Simulation summary

Pt4Sc2YLa (P4/mmm, tetragonal) by PBEsol -> volume 20 Å³/atom
BaTaRhO6 (P312) by PET-OMat-S (machine-learned potential) -> volume 16 Å³/atom
ZrSe (P63/mmc, hexagonal) by r²SCAN -> volume 20 Å³/atom
W3P2N (R32, rhombohedral) by PBEsol -> volume 13 Å³/atom
Ba2AuSe (Pmmn) by PET-OMat-S (machine-learned potential) -> volume 38 Å³/atom
BiSbIn2O6 (R3) by HSE06 -> volume 15 Å³/atom
Sc3GaO (Pmmm) by r²SCAN -> volume 17 Å³/atom
SmLiTe2 (R-3m, rhombohedral) by PBEsol -> volume 29 Å³/atom
InCo2Y2 (C2/c, monoclinic) by r2SCAN+rVV10 -> volume 20 Å³/atom
Ba3Au4Cu2 (C2/m) by PBEsol -> volume 26 Å³/atom
Ga2PBi (I-42d) by r²SCAN -> volume 25 Å³/atom
InAl3P4 (Pmm2) by PET-OMat-S (machine-learned potential) -> volume 22 Å³/atom
Zn2HgSSe2 (P1, triclinic) by PBEsol (remark: doubtful: it relaxed to a cell whose proportions differ from the given one's by over 8%) -> volume 23 Å³/atom
ZnSr2GeN (P21/m, monoclinic) by r²SCAN -> volume 23 Å³/atom
SnCd2S4 (I-42m, tetragonal) by r²SCAN -> volume 27 Å³/atom
La3PSe2 (Immm) by PET-OMat-S (machine-learned potential) -> volume 28 Å³/atom